Simulation summary

| Formula | Space group | Case | Method | Result |
|---|---|---|---|---|
| Ru2IrNi | P-6m2, #187 | - | vdW-DF2 | density of states within about 0.2 eV of the Fermi level 1.266 states/eV per atom |
| TaReS2Te2 | P3m1 | - | DFT (PBE) | density of states within about 0.2 eV of the Fermi level 0.845 states/eV per atom |
| AuGaBi2 | P3m1, #156 | - | DFT (PBEsol) | density of states within about 0.2 eV of the Fermi level 0.496 states/eV per atom |
| ZrNbN2 | P4/mmm, #123 | -4.5% biaxial strain in the (001) plane, other dimensions held | revPBE | density of states within about 0.2 eV of the Fermi level 0.379 states/eV per atom; mean Fermi velocity 9.163 10⁵ m/s; energy relative to the unstrained cell 118.4 meV/atom; mean in-plane stress, positive in tension -41.32 GPa |